Calculated properties

formula & space group & system & measured & theory & effective mass of electrons [m_e] \\
\hline
zinc-blende ZnS & F-43m & -2.4% biaxial strain in the (001) plane & unstrained ZnS (zincblende, F-43m): electron mass = 0.34 m_e (average mass at zone centre) & DFT-r2SCAN & 0.19 \\